baddeleyite-type HfO$_2$, copper substituting for hafnium, charge 0, spin 1/2, about C1 symmetry, nucleus: Cu with 4 O at 1.81 to 1.89 Å, part of the defect, 3.06 Å from the atom with the most spin by PBEsol on HSE06 geometries (remark: transition-metal guests' couplings missed their lab check; a lower, rearranged state exists) => ⁶³Cu isotropic hyperfine constant 0.79 MHz, anisotropic part (A∥ − A$_{iso}$)/2 of the ⁶³Cu hyperfine interaction 2.26 MHz
low quartz (O$_2$Si), complex formed by copper in an interstitial position and nitrogen substituting for oxygen, charge -1, spin 1/2, about C1 symmetry, nucleus: Cu with 1 N at 1.90 Å, 1 Si at 2.31 Å and 1 O at 2.36 Å, part of the defect and with the most spin by DD-PBE0 on HSE06 geometries (remark: transition-metal guests' couplings missed their lab check; this charge is never the stable one) => ⁶³Cu isotropic hyperfine constant 2393 MHz, anisotropic part (A∥ − A$_{iso}$)/2 of the ⁶³Cu hyperfine interaction 49.9 MHz
OZn, complex formed by nitrogen substituting for oxygen and copper substituting for zinc, charge +2, spin 1, about Cs symmetry, nucleus: Cu with 2 O at 1.85 Å and 1 N at 1.87 Å, part of the defect, 1.87 Å from the atom with the most spin by r²SCAN on HSE06 geometries (remark: transition-metal guests' couplings missed their lab check; much of the isotropic part may be the PAW potential's error; the orbital term is left out, and may be large) => ⁶³Cu isotropic hyperfine constant -210 MHz
Si, complex formed by copper in an interstitial position and substitutional zinc, charge +1, spin 1, about C3v symmetry, nucleus: Cu with 1 Zn at 2.34 Å and 6 Si at 2.55 to 2.58 Å, part of the defect, 2.58 Å from the atom with the most spin by DD-PBE0 on HSE06 geometries (remark: transition-metal guests' couplings missed their lab check; the ground state is unsure; probably depends on the cell's size; much of the isotropic part may be the PAW potential's error; the orbital term is left out, and may be large) => ⁶³Cu isotropic hyperfine constant -53.3 MHz
zinc-blende Si$_{0.5}$Ge$_{0.5}$, copper substituting for silicon, an ordered alloy, charge 0, spin 1/2, about Cs symmetry, nucleus: Cu with 4 Ge at 2.33 to 2.39 Å, part of the defect, 2.39 Å from the atom with the most spin by hybrid DFT (HSE06) (remark: transition-metal guests' couplings missed their lab check; not the lowest state that a search found; not HSE06's ground state; probably depends on the cell's size; a mean over unlike nuclei or directions; sensitive to the k-mesh; much of the isotropic part may be the PAW potential's error; rough, as it's sensitive to the k-mesh; the orbital term is left out, and may be large) => ⁶³Cu isotropic hyperfine constant -56.0 MHz
anatase O$_2$Ti, copper substituting for titanium, charge -2, spin 1/2, about C2v symmetry, nucleus: Cu with 6 O at 1.95 to 2.32 Å, part of the defect and with the most spin by r²SCAN on HSE06 geometries (remark: transition-metal guests' couplings missed their lab check; much of the isotropic part may be the PAW potential's error; the orbital term is left out, and may be large) => ⁶³Cu isotropic hyperfine constant -229 MHz
4H-CSi, copper substituting for silicon, 4H polytype, charge 0, spin 3/2, on the hexagonal site of Si, about C3v symmetry, nucleus: Cu with 4 C at 2.01 to 2.02 Å, part of the defect and with the most spin by hybrid DFT (HSE06) (remark: transition-metal guests' couplings missed their lab check; much of the isotropic part may be the PAW potential's error; the orbital term is left out, and may be large) => ⁶³Cu isotropic hyperfine constant -159 MHz